DFT results

bare W(110), surface W atom (bonded to 10 W, and to Ru of the adsorbate; 0.1 Å above the adsorbate-free surface's top heavy atom) beside intact adsorbed RuCp2, coverage 0.88 per nm² by r2SCAN ΔSCF on r2SCAN+rVV10 geometries (remark: its lab check passed, but had no case like this; partly dissociated, with a bond stretched by over 18%) → W 4f7/2 core-level binding energy relative to E$_{F}$ (calibrated against one experimental peak) 31.29 eV, W 4f7/2 chemical shift referenced to the substrate's own W 4f7/2 line -0.10 eV, initial-state contribution to the W 4f7/2 core-level shift relative to the substrate peak 0.05 eV, ΔBE_final(W 4f7/2) vs. substrate peak -0.15 eV
W/a-HfO$_{2}$/W junction with (110)-oriented electrodes, W atom (bonded to 10 W at 2.61 to 3.24 Å and 2 Hf at 3.18 to 3.32 Å; in the electrode's outer plane) in a stack by PBEsol ΔSCF on r2SCAN geometries (remark: atoms' shifts narrowly missed their lab check; one small model of the interface; the stack has a lower, rebuilt form) → W 4f7/2 core-level binding energy referenced to E$_{F}$ and calibrated against one experimental peak 30.73 eV, XPS binding-energy shift of W 4f referenced to the average line in the electrode's interior -0.41 eV, initial-state W 4f CLS (vs. electrode interior average) -0.29 eV, final-state term of ΔE$_{B}$(W 4f) relative to the mean E$_{B}$ in the electrode interior -0.12 eV